Within rev-vdW-DF2, the band of the symmetric stretch of H bonded to Mo and Si (mixed with the antisymmetric stretch of H bonded to Mo and Si; 4 modes per cell) at the reacting site after the step Si2H6 → SiH3* + SiH3* on bare Mo(110) (1.1 nm² cell) (remark: not checked against measurements; the product may have lower forms) is found to have an infrared intensity (per cell, field normal to the surface) of 34 km/mol.

Within binary-encounter-Bethe (BEB) theory on G0W0 levels//ωB97X-D3(BJ), gaseous Zr(iPr)Cl3 (name: trichloro(isopropyl)zirconium) (remark: not checked against measurements) is found to have an electron-impact ionization rate coefficient (Maxwellian electrons, kT = 2 eV) of 4.6e-16 m³/s, an electron-impact ionization rate coefficient (Maxwellian electrons, kT = 3 eV) of 4.3e-15 m³/s, an electron-impact ionization rate coefficient (Maxwellian electrons, kT = 5 eV) of 3.1e-14 m³/s and an electron-impact ionization rate coefficient (Maxwellian electrons, kT = 10 eV) of 1.6e-13 m³/s.

rock salt AlN with C on 2.08% of the anion sites and O on 2.08% of the anion sites (stress-free, Al48CN46O cell) was studied in r2SCAN+rVV10 (remark: the same calculation in HSE06 missed its lab check), where its theoretical band gap (counting any defect levels) equals 5.20 eV.

the conversion of 5 gaseous Ti(C<sub>6</sub>H<sub>6</sub>)<sub>2</sub> and 6 gaseous Si<sub>2</sub>Cl<sub>6</sub> into solid Ti<sub>5</sub>Si<sub>3</sub>, 10 gaseous C<sub>6</sub>H<sub>6</sub> and 9 gaseous SiCl<sub>4</sub> was studied in CCSD(T) with measured sublimation enthalpies and rev-vdW-DF2's formation energy of the solid, where its reaction enthalpy at 298 K equals -6.64 eV.

Interstitial sodium in VN (vanadium nitride) [P-6m2] was studied in r2SCAN meta-GGA (remark: a structure wasn't relaxed in its final electronic state), where its Bader charge of Na equals 0.77 e, its magnetic moment of Na equals 0.04 μB, its relaxation volume equals 14.5 Å³, its shortest Na-V distance equals 1.95 Å and its shortest Na-N distance equals 2.11 Å.

Within HSE06 hybrid DFT, In on Hf's site near the interface of amorphous HfO2 on amorphous In3GaZn2O8 (0.7 Å into the amorphous HfO2 from interface 2, at a site bonded to 8 O) (remark: one site in one model; this method missed its lab check) is found to have an isotropic O-17 hyperfine coupling of the atom with the most spin (charge state 0) of -51.0 MHz.

A cadmium-for-gallium substitution in monoclinic gallium(III) oxide (minimum-energy configuration at every charge state) was studied in HSE06 hybrid DFT (remark: not checked against measurements), where its transition level above valence band (0/-1) equals 0.92 eV, its pressure coefficient of the transition level's height above the valence band (0/-1) equals 11 meV/GPa and its pressure coefficient of the transition level's depth below the conduction band (0/-1) equals 35 meV/GPa.

Within HISS, gold on the silicon site near the SiO<sub>2</sub>/silicon(001) interface (at a depth of 3.6 Å in the Si from interface 1) (remark: one site in one model; shallow levels aren't counted) is found to have a stable charge with the Fermi level at the VBM of Si of 1 e and a stable charge with the Fermi level at the CBM of Si of -1 e.